Calculated properties

Task: estimate the DFT-LDA result for a (010)-oriented PbCd$_2$ZnSe$_4$ surface (Cm, no. 8) (8.5 Å film).
Answer: conduction band minimum below the vacuum level 4.08 eV

Task: estimate the PBEsol+D3 result for a (10-11)-oriented MgBe$_2$N$_2$ surface (P-3m1, no. 164) (11.4 Å film).
Answer: conduction band minimum below the vacuum level 1.01 eV

Q: What does r2SCAN meta-GGA give for a 2D sheet of ordered InSe$_{0.5}$S$_{0.5}$?
A: The conduction band minimum below the vacuum level is 4.32 eV.

Task: estimate the r2SCAN+rVV10+SOC result for the (001) surface of Rb2PdH2 (I4/mmm) (6.3 Å film).
Answer: conduction band minimum below the vacuum level 0.47 eV

Task: estimate the DFT (PBEsol) result for a (010)-oriented film of Ca$_2$VO$_4$ (about 14 Å thick (on the ordered crystal's own axes), with Sr for the outermost Ca).
Answer: conduction band minimum below the vacuum level 1.16 eV

Task: estimate the rVV10 result for a 2D sheet of TiSn$_2$Pt$_2$Se$_{10}$ (C2/m, no. 12) (1 layer).
Answer: conduction band minimum below the vacuum level 5.58 eV

Q: What does HLE16 give for a 2D sheet of ordered Sb$_2$S$_{0.5}$Te$_{2.5}$ (C2/m, no. 12) (2 layers)?
A: The conduction band minimum below the vacuum level is 5.22 eV.

Task: estimate the DFT-LDA result for a (11-20)-oriented CsAgSnCl$_6$ surface (P312, no. 149) (13.6 Å film).
Answer: conduction band minimum below the vacuum level 4.96 eV

Task: estimate the r2SCAN meta-GGA result for a (001)-oriented ordered KTe$_{0.5}$Se$_{1.5}$ surface (P2$_1$/c, no. 14) (6.3 Å film).
Answer: conduction band minimum below the vacuum level 3.08 eV

Task: estimate the BLYP result for the (111) surface of Mg2RuH6 (Fm-3m) (11.4 Å film).
Answer: conduction band minimum below the vacuum level 1.82 eV

When CeO2 (Fm-3m) is measured, the electron affinity is 4 eV (from conduction band minimum versus vacuum).
Task: estimate the DFT (PBEsol) result for the (111) facet of ceria (cerium(IV) oxide) (Fm-3m, no. 225) (9.3 Å film).
Answer: conduction band minimum below the vacuum level 4.36 eV

Task: estimate the r2SCAN+D3(BJ)-ATM result for a (110)-oriented ordered Sr$_{0.5}$Ca$_{0.5}$O surface (P4/mmm, no. 123) (7.4 Å film).
Answer: conduction band minimum below the vacuum level 0.86 eV